Computed values

compound; symmetry; functional; computed bandgap [eV]
Ta2Mo2O11; C2/m; HSE06; 2.58
BaSn2O5; Cmce; HSE06; 3.33